We ran r²SCAN+rVV10 on a rearranged form of bare C54-TiSi2(001), after adsorbing 7.7 Cl per nm² (A = 1.57 nm² per surface cell) (remark: a rebuilt layer, which a real surface needn't reach; from a provisional projection) and found that its mean ICOHP of the intact back bonds to Si, Ti before the modification (surface Ti bonded to 1 Cl of the added atoms) is -1.85 eV and its mean ICOHP of the intact back bonds to Si, Ti after the modification (surface Ti bonded to 1 Cl of the added atoms) is -1.51 eV.